First-principles data

PBEsol run on (110) Fe5Co3Pt2 surface in P4/mmm, 7.7 Å slab finished: magnetization M = 2.00 Bohr magnetons per atom
rev-vdW-DF2 run on Mn3Ir in Pm-3m, (111) surface, 8.2 Å film (remark: doubtful: the cells may be in different spin or electronic states, so their differences needn't come from the stated change) finished: magnetization M = 0.07 Bohr magnetons per atom
PBEsol run on (001) Mn5Fe2 surface in C2/c, 12.5 Å slab (remark: doubtful) finished: magnetization M = 0.14 Bohr magnetons per atom
PBEsol run on (100) SrMnNiAs2 surface in I-4m2, 8.0 Å slab finished: magnetization M = 0.44 Bohr magnetons per atom
r²SCAN run on (100) Co4Pt5Ni4 surface in I4/m, 9.4 Å slab finished: magnetization M = 1.05 Bohr magnetons per atom
r²SCAN+rVV10 run on Pt3Ir2Co in Cmmm finished: magnetization M = 0.43 Bohr magnetons per atom
PBEsol run on (11-20) CsCrSe2 surface in R-3m, 3.9 Å slab finished: magnetization M = 0.75 Bohr magnetons per atom
PBEsol run on (001) GdAg2 surface in I4/mmm, 13.9 Å slab finished: magnetization M = 2.41 Bohr magnetons per atom
PBEsol run on Fe2PtAu in P4/mmm, (110) surface, 5.7 Å film finished: magnetization M = 1.64 Bohr magnetons per atom
r²SCAN run on (100) FePt surface in C2/m, 17.3 Å slab finished: magnetization M = 1.78 Bohr magnetons per atom
vdW-DF2 run on (010) RuCo2Ni2Al5 surface in Amm2, 8.0 Å slab finished: magnetization M = 0.00 Bohr magnetons per atom
PBEsol+SOC run on (110) MgMnAu2 surface in Fm-3m, 4.5 Å slab finished: magnetization M = 1.09 Bohr magnetons per atom
optB86b-vdW run on tetragonal Fe2B in I4/mcm finished: magnetization M = 1.11 Bohr magnetons per atom; vs experiment: saturation moment per atom = 1.27 μB (0 K, absolute saturation)
BEEF-vdW run on (110) Pt4Ni surface in I4/m, 4.3 Å slab finished: magnetization M = 0.54 Bohr magnetons per atom
v2-sregTM run on VNbO4 in P2/c, (001) surface, 10.0 Å film finished: magnetization M = 0.33 Bohr magnetons per atom
N12 run on (100) YFeIrSi2 surface in I-4m2, 4.0 Å slab finished: magnetization M = 0.46 Bohr magnetons per atom
LDA+U run on (100) CuTa2O6 surface in P-1, 7.3 Å slab (remark: not the ground state) finished: magnetization M = 0.11 Bohr magnetons per atom
HSEsol run on CrZrTaC3 in Imm2, (010) surface, 4.5 Å film finished: magnetization M = 0.49 Bohr magnetons per atom
PBEsol run on Sc3Mn2IrGe3 in Amm2 finished: magnetization M = 0.48 Bohr magnetons per atom
r²SCAN run on Mo2CrWMn2Al2 in P-4m2 (remark: doubtful) finished: magnetization M = 1.01 Bohr magnetons per atom
r²SCAN run on ZrFeRhGa in F-43m, (110) surface, 4.3 Å film finished: magnetization M = 0.44 Bohr magnetons per atom
r²SCAN run on (110) MnPt2Al surface in P4/mmm, 8.0 Å slab (remark: not the ground state) finished: magnetization M = 1.10 Bohr magnetons per atom
HISS run on (11-20) MgCo4Ga3 surface in R-3m, 6.1 Å slab finished: magnetization M = 0.84 Bohr magnetons per atom
PBEsol run on Ti2MoGe2Si4, (001) surface slab, thickness ≈ 13 Å, indices referred to the ordered cell, Sn substituted for the outermost Si finished: magnetization M = 0.09 Bohr magnetons per atom